Calculated properties

La2CaSb2 (space group P4/mbm) | r2SCAN+rVV10 | middle principal plasma frequency normalised by the highest: 1 | fraction of incident solar radiation absorbed by a flat surface: 60 % | T_vis (daylight, 200 nm thick film): 0.00 % | plasmonic quality factor −ε_1/ε_2 at 555 nm: 0.00 | reflectance at 555 nm: 36 % | ΔR between polarizations at 555 nm: 3 points
AlB2-type Al2Th | r2SCAN meta-GGA | middle principal plasma frequency normalised by the highest: 1 | fraction of incident solar radiation absorbed by a flat surface: 39 % | T_vis (daylight, 200 nm thick film): 0.00 % | plasmonic quality factor −ε_1/ε_2 at 555 nm: 0.03 | reflectance at 555 nm: 57 % | ΔR between polarizations at 555 nm: 10 points
Sn2Cu2Pr (space group P4/nmm) | r2SCAN meta-GGA | middle principal plasma frequency normalised by the highest: 1 | fraction of incident solar radiation absorbed by a flat surface: 41 % | T_vis (daylight, 10 nm thick film): 21 % | plasmonic quality factor −ε_1/ε_2 at 633 nm: 0.00 | reflectance at 633 nm: 54 % | ΔR between polarizations at 633 nm: 3 points
ordered VW0.5Mo0.5 (space group F-43m) | r2SCAN meta-GGA | middle principal plasma frequency normalised by the highest: 1 | fraction of incident solar radiation absorbed by a flat surface: 35 % | T_vis (daylight, 200 nm thick film): 0.00 % | plasmonic quality factor −ε_1/ε_2 at 555 nm: 0.00 | reflectance at 555 nm: 58 % | ΔR between polarizations at 555 nm: 0 points
In4Pd2Mg5 (space group Pbam) | r2SCAN meta-GGA | middle principal plasma frequency normalised by the highest: 0.83 | fraction of incident solar radiation absorbed by a flat surface: 20 % | T_vis (daylight, 10 nm thick film): 20 % | plasmonic quality factor −ε_1/ε_2 at 633 nm: 1.10 | reflectance at 633 nm: 78 % | ΔR between polarizations at 633 nm: 21 points
spinel Cr2CuTe4 | r2SCAN meta-GGA | middle principal plasma frequency normalised by the highest: 1 | fraction of incident solar radiation absorbed by a flat surface: 61 % | T_vis (daylight, 10 nm thick film): 36 % | plasmonic quality factor −ε_1/ε_2 at 633 nm: 0.00 | reflectance at 633 nm: 35 % | ΔR between polarizations at 633 nm: 0 points
Ga3OsTb (space group Pm-3m) | r2SCAN meta-GGA | middle principal plasma frequency normalised by the highest: 1 | fraction of incident solar radiation absorbed by a flat surface: 48 % | T_vis (daylight, 10 nm thick film): 21 % | plasmonic quality factor −ε_1/ε_2 at 300 nm: 0.00 | reflectance at 300 nm: 46 % | ΔR between polarizations at 300 nm: 0 points
WTiN2 (space group P4/mmm) | r2SCAN meta-GGA | middle principal plasma frequency normalised by the highest: 1 | fraction of incident solar radiation absorbed by a flat surface: 13 % | T_vis (daylight, 200 nm thick film): 0.00 % | plasmonic quality factor −ε_1/ε_2 at 555 nm: 3.47 | reflectance at 555 nm: 88 % | ΔR between polarizations at 555 nm: 2 points
Ni3Hf2 (space group I4/mmm) | r2SCAN+rVV10 | middle principal plasma frequency normalised by the highest: 0.99 | fraction of incident solar radiation absorbed by a flat surface: 48 % | T_vis (daylight, 10 nm thick film): 28 % | plasmonic quality factor −ε_1/ε_2 at 633 nm: 0.00 | reflectance at 633 nm: 42 % | ΔR between polarizations at 633 nm: 2 points
Ta3SiN4 (space group Pm-3m) | r2SCAN meta-GGA | middle principal plasma frequency normalised by the highest: 1 | fraction of incident solar radiation absorbed by a flat surface: 22 % | T_vis (daylight, 10 nm thick film): 24 % | plasmonic quality factor −ε_1/ε_2 at 532 nm: 0.855 | reflectance at 532 nm: 68 % | ΔR between polarizations at 532 nm: 0 points
SnLaO (space group P4/nmm) | r2SCAN meta-GGA | middle principal plasma frequency normalised by the highest: 1 | fraction of incident solar radiation absorbed by a flat surface: 49 % | T_vis (daylight, 10 nm thick film): 42 % | plasmonic quality factor −ε_1/ε_2 at 633 nm: 0.04 | reflectance at 633 nm: 50 % | ΔR between polarizations at 633 nm: 28 points
Zr4GeC3 (space group P63/mmc) | r2SCAN meta-GGA | middle principal plasma frequency normalised by the highest: 1 | fraction of incident solar radiation absorbed by a flat surface: 48 % | T_vis (daylight, 10 nm thick film): 27 % | plasmonic quality factor −ε_1/ε_2 at 633 nm: 0.00 | reflectance at 633 nm: 51 % | ΔR between polarizations at 633 nm: 2 points
Hf3ZrBN3 (space group Pm-3m) | r2SCAN meta-GGA | middle principal plasma frequency normalised by the highest: 1 | fraction of incident solar radiation absorbed by a flat surface: 39 % | T_vis (daylight, 10 nm thick film): 45 % | plasmonic quality factor −ε_1/ε_2 at 633 nm: 0.38 | reflectance at 633 nm: 54 % | ΔR between polarizations at 633 nm: 0 points
Au3Ta (space group P4/nmm) | r2SCAN meta-GGA | middle principal plasma frequency normalised by the highest: 1 | fraction of incident solar radiation absorbed by a flat surface: 32 % | T_vis (daylight, 10 nm thick film): 29 % | plasmonic quality factor −ε_1/ε_2 at 633 nm: 0.67 | reflectance at 633 nm: 65 % | ΔR between polarizations at 633 nm: 23 points
Hf5Ge3N (space group P63/mcm) | r2SCAN meta-GGA | middle principal plasma frequency normalised by the highest: 0.62 | fraction of incident solar radiation absorbed by a flat surface: 50 % | T_vis (daylight, 10 nm thick film): 25 % | plasmonic quality factor −ε_1/ε_2 at 633 nm: 0.00 | reflectance at 633 nm: 45 % | ΔR between polarizations at 633 nm: 2 points
Sc3Se4 (space group R3m) | r2SCAN meta-GGA | middle principal plasma frequency normalised by the highest: 1 | fraction of incident solar radiation absorbed by a flat surface: 70 % | plasmonic quality factor −ε_1/ε_2 at 1550 nm: 0.00 | reflectance at 1550 nm: 44 % | ΔR between polarizations at 1550 nm: 0 points
Ni8Nb (space group I4/mmm) | r2SCAN+rVV10 | middle principal plasma frequency normalised by the highest: 0.94 | fraction of incident solar radiation absorbed by a flat surface: 33 % | T_vis (daylight, 10 nm thick film): 13 % | plasmonic quality factor −ε_1/ε_2 at 1064 nm: 0.00 | reflectance at 1064 nm: 66 % | ΔR between polarizations at 1064 nm: 3 points
Ti3Mo (space group Cmcm) | r2SCAN meta-GGA | middle principal plasma frequency normalised by the highest: 1 | fraction of incident solar radiation absorbed by a flat surface: 37 % | T_vis (daylight, 10 nm thick film): 25 % | plasmonic quality factor −ε_1/ε_2 at 633 nm: 0.16 | reflectance at 633 nm: 57 % | ΔR between polarizations at 633 nm: 5 points
Hf4CN (space group I41md) | r2SCAN+rVV10 | middle principal plasma frequency normalised by the highest: 0.90 | fraction of incident solar radiation absorbed by a flat surface: 51 % | T_vis (daylight, 10 nm thick film): 35 % | plasmonic quality factor −ε_1/ε_2 at 1064 nm: 0.02 | reflectance at 1064 nm: 54 % | ΔR between polarizations at 1064 nm: 16 points
HoCoSi2 (space group Cmcm) | r2SCAN meta-GGA | middle principal plasma frequency normalised by the highest: 0.87 | fraction of incident solar radiation absorbed by a flat surface: 46 % | T_vis (daylight, 200 nm thick film): 0.00 % | plasmonic quality factor −ε_1/ε_2 at 555 nm: 0.00 | reflectance at 555 nm: 39 % | ΔR between polarizations at 555 nm: 6 points
AlTi2Si3 (space group Amm2) | r2SCAN+rVV10 | middle principal plasma frequency normalised by the highest: 0.72 | fraction of incident solar radiation absorbed by a flat surface: 47 % | T_vis (daylight, 10 nm thick film): 21 % | plasmonic quality factor −ε_1/ε_2 at 633 nm: 0.00 | reflectance at 633 nm: 51 % | ΔR between polarizations at 633 nm: 8 points
BiSb2Se3 (space group P-3m1) | r2SCAN+rVV10 (remark: only rough, in a semimetal) | middle principal plasma frequency normalised by the highest: 1
Au2Mg4Ca (space group P42/mnm) | r2SCAN meta-GGA | middle principal plasma frequency normalised by the highest: 0.78 | fraction of incident solar radiation absorbed by a flat surface: 23 % | T_vis (daylight, 10 nm thick film): 28 % | plasmonic quality factor −ε_1/ε_2 at 633 nm: 1.33 | reflectance at 633 nm: 78 % | ΔR between polarizations at 633 nm: 8 points
Pd8Se (space group I4/mmm) | r2SCAN meta-GGA | middle principal plasma frequency normalised by the highest: 0.88 | fraction of incident solar radiation absorbed by a flat surface: 26 % | T_vis (daylight, 10 nm thick film): 23 % | plasmonic quality factor −ε_1/ε_2 at 633 nm: 0.90 | reflectance at 633 nm: 73 % | ΔR between polarizations at 633 nm: 3 points
Rh6Sr5O18 (space group Im-3) | r2SCAN meta-GGA (remark: only rough, in a semimetal) | middle principal plasma frequency normalised by the highest: 0.36
Sc4SbTe3 (space group P63/mmc) | r2SCAN+D4 | middle principal plasma frequency normalised by the highest: 1 | fraction of incident solar radiation absorbed by a flat surface: 60 %
V5Ge3 (space group I4/mcm) | r2SCAN meta-GGA | middle principal plasma frequency normalised by the highest: 1 | fraction of incident solar radiation absorbed by a flat surface: 43 % | T_vis (daylight, 10 nm thick film): 21 % | plasmonic quality factor −ε_1/ε_2 at 250 nm: 0.00 | reflectance at 250 nm: 41 % | ΔR between polarizations at 250 nm: 1 points
Cu9BaGe4 (space group I4/mcm) | r2SCAN meta-GGA | middle principal plasma frequency normalised by the highest: 1 | fraction of incident solar radiation absorbed by a flat surface: 38 % | T_vis (daylight, 10 nm thick film): 19 % | plasmonic quality factor −ε_1/ε_2 at 633 nm: 0.22 | reflectance at 633 nm: 64 % | ΔR between polarizations at 633 nm: 7 points
Mn4Zr3Ge4 (space group Immm) | r2SCAN meta-GGA | middle principal plasma frequency normalised by the highest: 0.86 | fraction of incident solar radiation absorbed by a flat surface: 48 % | T_vis (daylight, 10 nm thick film): 26 % | plasmonic quality factor −ε_1/ε_2 at 800 nm: 0.00 | reflectance at 800 nm: 54 % | ΔR between polarizations at 800 nm: 3 points
Ga3Ge (space group Fm-3m) | r2SCAN meta-GGA | middle principal plasma frequency normalised by the highest: 1 | fraction of incident solar radiation absorbed by a flat surface: 8 % | T_vis (daylight, 200 nm thick film): 0.00 % | plasmonic quality factor −ε_1/ε_2 at 555 nm: 3.65 | reflectance at 555 nm: 93 % | ΔR between polarizations at 555 nm: 0 points
In2KSb2 (space group P63/mmc) | r2SCAN+rVV10 | middle principal plasma frequency normalised by the highest: 1 | fraction of incident solar radiation absorbed by a flat surface: 68 % | T_vis (daylight, 200 nm thick film): 4 % | plasmonic quality factor −ε_1/ε_2 at 555 nm: 0.00 | reflectance at 555 nm: 31 % | ΔR between polarizations at 555 nm: 2 points
Ta5TiC6 (space group C2/m) | r2SCAN meta-GGA | middle principal plasma frequency normalised by the highest: 0.99 | fraction of incident solar radiation absorbed by a flat surface: 36 % | T_vis (daylight, 10 nm thick film): 49 % | plasmonic quality factor −ε_1/ε_2 at 633 nm: 0.63 | reflectance at 633 nm: 57 % | ΔR between polarizations at 633 nm: 1 points